Calculated properties

Task: estimate the LAK result for PbSi3C2Ge2 in Cmm2.
Answer: average DOS within approximately ±0.2 eV of the Fermi level 0.255 states/eV per atom

Task: estimate the PBE+D3(BJ) result for WSTe in R3m (at 4 GPa).
Answer: softest optical mode frequency at q = 0 (negative if unstable) 156.9 1/cm, average electronic part of the relative permittivity 16.33 and directionally averaged long-wavelength refractive index 4.041

Task: estimate the DFT-PBEsol result for Ge5SiN8 in F-43m (+3% biaxial strain in the (111) plane, other dimensions held).
Answer: computed band gap 1.34 eV

Task: estimate the MACE-MPA-0+D3(BJ) (machine-learned potential) result for BiSb$_{3}$SeTe$_{5}$ in Cm, No. 8 ((100) biaxial strain, ε = +2.4%).
Answer: average volume per atom 31.7 Å^3/atom

Task: estimate the PET-OMat-S (machine-learned potential) result for Sc$_{3}$GaN$_{4}$ in C2/m, No. 12 (at 6 gigapascals).
Answer: average volume per atom 10.8 Å^3/atom

Task: estimate the DFT-PBE result for CoAs$_{2}$ in Pnnm, No. 58.
Answer: distance from Co to its farthest first-shell neighbor 2.373 angstrom

Q: What does DFT-PBE give for SnPtS$_{2}$Se$_{2}$ in P$\bar{3}$m1, No. 164 (remark: doubtful: it includes the strain energy of another functional's geometry)?
A: The formation enthalpy is -0.33 eV atom⁻¹.

Task: estimate the PET-MAD-S 1.6 (machine-learned potential) result for Ge3P4 in P31c (remark: without LO-TO splitting).
Answer: highest Γ-point phonon frequency 405 1/cm